r²SCAN predicts that ordered LaGe0.5Si1.5 (Pmm2, no. 25) has a mean Bader basin volume (La) of 22.8 Å³, a mean Bader basin volume (Ge) of 23.7 Å³ and a mean Bader basin volume (Si) of 21.7 Å³.
r²SCAN gives EuBi2O4Cl (P4/mmm, no. 123) a mean Bader basin volume (Eu) of 14.5 Å³, a mean Bader basin volume (Bi) of 20.1 Å³, a mean Bader basin volume (O) of 13.3 Å³ and a mean Bader basin volume (Cl) of 28.8 Å³.
r²SCAN gives Sc5MnCo6 (Immm, no. 71) a mean Bader basin volume (Sc) of 10.5 Å³, a mean Bader basin volume (Mn) of 13.2 Å³ and a mean Bader basin volume (Co) of 18.5 Å³.
r²SCAN predicts that CeEuAgSi3 (Fmmm, no. 69) has a mean Bader basin volume (Ce) of 22.0 Å³, a mean Bader basin volume (Eu) of 20.1 Å³, a mean Bader basin volume (Ag) of 23.4 Å³ and a mean Bader basin volume (Si) of 22.1 Å³.
r²SCAN gives Ba2Zn3In5 (P-4m2, no. 115) a mean Bader basin volume (Ba) of 28.5 Å³, a mean Bader basin volume (Zn) of 22.1 Å³ and a mean Bader basin volume (In) of 28.7 Å³.
r²SCAN gives MgTi2Ni2 (P4/mbm) a mean Bader basin volume (Mg) of 6.3 Å³, a mean Bader basin volume (Ti) of 11.7 Å³ and a mean Bader basin volume (Ni) of 21.6 Å³.
r²SCAN gives La3NiInS7 (P63, no. 173) a mean Bader basin volume (La) of 20.9 Å³, a mean Bader basin volume (Ni) of 11.0 Å³, a mean Bader basin volume (In) of 17.4 Å³ and a mean Bader basin volume (S) of 27.4 Å³.
r²SCAN gives La2MgPd3As4 (P-4m2, no. 115) a mean Bader basin volume (La) of 22.4 Å³, a mean Bader basin volume (Mg) of 6.2 Å³, a mean Bader basin volume (Pd) of 20.0 Å³ and a mean Bader basin volume (As) of 23.0 Å³.
r2SCAN+U predicts that La2NiSnO6 (P21/c) has a mean Bader basin volume (La) of 17.8 Å³, a mean Bader basin volume (Ni) of 8.8 Å³, a mean Bader basin volume (Sn) of 9.5 Å³ and a mean Bader basin volume (O) of 12.6 Å³.
r²SCAN predicts that Y4Ni2Ga5 (P2/m, no. 10) has a mean Bader basin volume (Y) of 16.0 Å³, a mean Bader basin volume (Ni) of 18.9 Å³ and a mean Bader basin volume (Ga) of 24.1 Å³.
r²SCAN predicts that LiAc2IrO6 (P21/c) has a mean Bader basin volume (Li) of 2.8 Å³, a mean Bader basin volume (Ac) of 20.1 Å³, a mean Bader basin volume (Ir) of 10.7 Å³ and a mean Bader basin volume (O) of 12.3 Å³.
r²SCAN gives Ba2Pd4Ga3Ge (P-4m2, no. 115) a mean Bader basin volume (Ba) of 24.8 Å³, a mean Bader basin volume (Pd) of 22.7 Å³, a mean Bader basin volume (Ga) of 17.4 Å³ and a mean Bader basin volume (Ge) of 19.7 Å³.